Calculations on strontium polonide in Fm-3m with r2SCAN+rVV10 yield a total magnetic moment per atom of 0.0 μ_B/atom.

Calculations on Mg8Mn3O11 in R-3m with HSE yield a total magnetic moment per atom of 0.0 μ_B/atom.

With r²SCAN, we obtain for ZrIrSn in P-62m a total magnetic moment per atom of 0.0 μ_B/atom.

Calculations on BaMg5Tl2 in Immm with r²SCAN yield a total magnetic moment per atom of 0.0 μ_B/atom.

With r2SCAN+rVV10, we obtain for Y6BiS4 in Cmcm a total magnetic moment per atom of 0.0 μ_B/atom.

With r2SCAN+rVV10, we obtain for CsLaCdS3 in Cmcm a total magnetic moment per atom of 0.0 μ_B/atom.

Calculations on Ti4N in P2/m with r²SCAN yield a total magnetic moment per atom of 0.0 μ_B/atom.

Calculations on Sr4CaO5 in I4/m with HSE yield a total magnetic moment per atom of 0.0 μ_B/atom.

With r2SCAN+U, we obtain for Ga4V2O9 in P-3c1 a total magnetic moment per atom of 0.0 μ_B/atom.

Calculations on Ni2(TeO3)Cl2 in P21/m with r2SCAN+U+rVV10 yield a total magnetic moment per atom of 0.0 μ_B/atom.

Calculations on LiNb8O10 in I41/amd with r²SCAN yield a total magnetic moment per atom of 0.0 μ_B/atom.

With r²SCAN, we obtain for Y3NiRh in P21/m a total magnetic moment per atom of 0.0 μ_B/atom.

Calculations on Ti2V2C3 in C2/m with GGA-PBEsol yield a total magnetic moment per atom of 0.0 μ_B/atom.

Calculations on Ti2Ni3Zn in P-3m1 with r²SCAN (remark: the magnetic order is undecided) yield a total magnetic moment per atom of 0.0 μ_B/atom.

Calculations on Al2SbP in P-4m2 with r²SCAN yield a total magnetic moment per atom of 0.0 μ_B/atom.

Calculations on NaAuGe in Imm2 with r²SCAN yield a total magnetic moment per atom of 0.0 μ_B/atom.